Simulation summary

According to rVV10, La4Te3SeCl4 (Fmm2, orthorhombic) has a theoretical band gap E_g of 1.94 eV. According to r2SCAN meta-GGA, AuZn5 (P-62m, hexagonal) (-0.5% (0001) biaxial strain) has a theoretical band gap E_g of 0.00 eV. According to evGW0@r2SCAN, ScZnRhO4 (Imma, orthorhombic) (+1.5% (100) biaxial strain) has a theoretical band gap E_g of 2.38 eV. According to vdW-DF-cx, Mg2NiN2 (C2/m, monoclinic) has a theoretical band gap E_g of 0.00 eV. According to MS0, SrZnAgSn2 (I-4m2, tetragonal) has a theoretical band gap E_g of 0.00 eV. According to r2SCAN+SOC, Pd2NiSn (Fm-3m, cubic) (cell parameters taken from Pd2AgSn) has a theoretical band gap E_g of 0.00 eV. At the HSE06 hybrid DFT level, rocksalt GaN (-1% [001] uniaxial strain) shows a theoretical band gap E_g of 1.80 eV. Measurements on unstrained GaN (phase not stated) find a band gap of 3.4 eV (direct, approximate). At the r2SCAN+rVV10 level, Ti6BAs2 (P-62m, hexagonal) shows a theoretical band gap E_g of 0.00 eV. According to HSE06 hybrid DFT, In4GaAl3Sb8 (I-4m2, tetragonal) has a theoretical band gap E_g of 0.80 eV. At the r2SCAN meta-GGA level, Ag2TeI4 (I4/m, tetragonal) (+0.8% (100) biaxial strain) shows a theoretical band gap E_g of 1.75 eV. At the r2SCAN meta-GGA level, LiHg2AlSe4 (I-4, tetragonal) (+2% (110) biaxial strain) shows a theoretical band gap E_g of 1.19 eV. According to HSE06 hybrid DFT, MnTe (Cmc21, orthorhombic) (under uniaxial strain of +2.4% in the [100] direction, other dimensions fixed) has a theoretical band gap E_g of 3.02 eV. Experiment gives unstrained MnTe (NiAs type, P63/mmc) an optical gap of 1.3 eV (approximate value). According to DFT (PBEsol), HfVInN (P-3m1, trigonal) (cell parameters taken from HfTiInN) has a theoretical band gap E_g of 0.00 eV. According to HSE06 hybrid DFT, NbRuRhAl (P4mm, tetragonal) has a theoretical band gap E_g of 0.00 eV. According to r2SCAN meta-GGA, NaAg2InCl6 (R3, rhombohedral) (-3% (0001) biaxial strain) has a theoretical band gap E_g of 2.32 eV. According to DFT (PBEsol), RuNi2Ge4 (R-3m) has a theoretical band gap E_g of 0.00 eV.